Calculated properties

HSE06 run on Os₆AlSi (space group P4/mmm, #123) (remark: without LO-TO splitting) finished: highest optical phonon frequency at Γ = 298 cm-1